{"compound": "IrCo2Ni", "system": "thin film exposing the (11-20) face, about 8 Å thick, with Ru for the outermost Co", "method": "r2SCAN", "remark": "doubtful: this method may have relaxed the cell to another structure than the given one", "density of states within about 0.2 eV of the Fermi level [states/eV per atom]": 0.811, "spin polarisation near the Fermi level [%]": -32.93, "largest spin moment on one atom [μB]": 2.053}
{"compound": "RuIr2Co", "space_group": "P4/mmm, #123", "method": "r2SCAN", "density of states within about 0.2 eV of the Fermi level [states/eV per atom]": 0.889, "mean Fermi velocity [10⁵ m/s]": 4.821, "spin polarisation near the Fermi level [%]": -24.48, "largest spin moment on one atom [μB]": 1.973}
{"compound": "ordered Ta0.5Nb0.5Co", "space_group": "P21/m, #11", "system": "(010) surface, 3.9 Å film", "method": "vdW-DF2", "density of states within about 0.2 eV of the Fermi level [states/eV per atom]": 1.102}
{"compound": "Ti3Nb2Al2", "space_group": "R-3m, #166", "system": "(0001) surface, 6.7 Å film", "method": "r2SCAN", "density of states within about 0.2 eV of the Fermi level [states/eV per atom]": 1.359}
{"compound": "TaPd3", "space_group": "P21/m, #11", "system": "(001) surface, 9.0 Å film", "method": "LDA", "density of states within about 0.2 eV of the Fermi level [states/eV per atom]": 0.721}
{"compound": "CrRu5Si4", "space_group": "P4/mmm", "system": "(101) surface, 8.5 Å film", "method": "r2SCAN", "remark": "not the ground state; doubtful", "density of states within about 0.2 eV of the Fermi level [states/eV per atom]": 0.531, "spin polarisation near the Fermi level [%]": 19.85, "largest spin moment on one atom [μB]": 3.105}
{"compound": "Ag3Al4", "space_group": "R-3m, #166", "system": "(11-20) surface, 7.4 Å film", "method": "r2SCAN", "remark": "doubtful", "density of states within about 0.2 eV of the Fermi level [states/eV per atom]": 0.409}
{"compound": "RuRhCoAl3", "space_group": "P3m1", "system": "(11-20) surface, 8.3 Å film", "method": "r2SCAN", "density of states within about 0.2 eV of the Fermi level [states/eV per atom]": 0.542}
{"compound": "Ti3In2", "space_group": "R-3m, #166", "system": "(10-11) surface, 7.8 Å film", "method": "HSE06", "density of states within about 0.2 eV of the Fermi level [states/eV per atom]": 0.413, "spin polarisation near the Fermi level [%]": -13.76, "largest spin moment on one atom [μB]": 1.283}
{"compound": "Ag5Cu4", "space_group": "Fmm2, #42", "system": "(100) surface, 7.8 Å film", "method": "PBEsol", "remark": "doubtful", "density of states within about 0.2 eV of the Fermi level [states/eV per atom]": 0.346}
{"compound": "BaSrPtGe", "space_group": "R3m, #160", "system": "(11-20) surface, 6.6 Å film", "method": "HSE12s", "density of states within about 0.2 eV of the Fermi level [states/eV per atom]": 0.855}
{"compound": "Ba3Mg2", "space_group": "P4/mmm", "system": "(101) surface, 16.8 Å film", "method": "PBEsol", "density of states within about 0.2 eV of the Fermi level [states/eV per atom]": 1.230}